| formula | space group | case | method | net magnetic moment μ [μB per atom] |
|---|---|---|---|---|
| tetragonal Ta5WFe4 | P4/mmm | P = 3 GPa | HISS | 0.42 |